Calculated properties

hydroxylated β-Ga2O3(010), with 5.8 terminal OH and 5.8 bridging OH per nm², reaction OH* + aniline → NHPh* + H2O (surface group's replacement), 1.37 nm² cell by r²SCAN+rVV10 → Bader charge of the reacting Ga atom at the transition state 1.99 e, Bader charge of the reacting O atom at the transition state -1.26 e, Bader charge of the reacting N atom at the transition state -1.28 e, Bader charge of the reacting H atom at the transition state 0.59 e
otherwise clean GaAs(110), reaction H* + H* → H2(g) (recombinative desorption) at two top atoms that surface each other across a trough (Ga-H and As-H), 1.35 nm² cell by r²SCAN+rVV10 → Bader charge of the reacting Ga atom at the transition state 0.78 e, Bader charge of the reacting As atom at the transition state -0.55 e
H-passivated GaN(0001), except at the reaction site, reaction CH3* + H* → CH4(g) (recombinative desorption) at two neighbouring top atoms (In-CH3 and Ga-H), H on three top atoms in four, 1.05 nm² cell by r²SCAN+rVV10 → Bader charge of the reacting Ga atom at the transition state 0.83 e, Bader charge of the reacting In atom at the transition state 1.58 e, Bader charge of the reacting H atom at the transition state 0.08 e, Bader charge of the reacting C atom at the transition state -0.37 e
H-covered GaN(0001), reaction In(CH3)3(g) + H* → In(CH3)2* + CH4(g) (exchange with a surface group; the molecule's C atom bonds to the surface group's H atom, and the rest of the molecule stays on the surface) at a surface Ga atom, H on three top atoms in four, 1.05 nm² cell by r²SCAN+rVV10 (remark: other bonds change too) → Bader charge of the reacting Ga atom at the transition state 0.87 e, Bader charge of the reacting H atom at the transition state 0.08 e, Bader charge of the reacting In atom at the transition state 1.31 e, Bader charge of the reacting C atom at the transition state -0.37 e
clean GaN(10-10), reaction Mg (adatom) + Ga (top layer) → Mg (top layer) + Ga (adatom) (an adatom's exchange into the top layer), 1.32 nm² cell by r²SCAN+rVV10 → Bader charge of the reacting Ga atom at the transition state 0.44 e, Bader charge of the reacting Mg atom at the transition state 1.61 e
GaF3(01-12) at its fivefold site, ligand transfer F* + SiHCl(CH3)2 → Cl* + SiHF(CH3)2, which hands Cl to a top Ga atom (originally bonded to 5 F), 2.01 nm² cell by r²SCAN+rVV10 → Bader charge of the reacting Ga atom at the transition state 2.14 e, Bader charge of the reacting F atom at the transition state -0.82 e, Bader charge of the reacting Si atom at the transition state 2.90 e, Bader charge of the reacting Cl atom at the transition state -0.60 e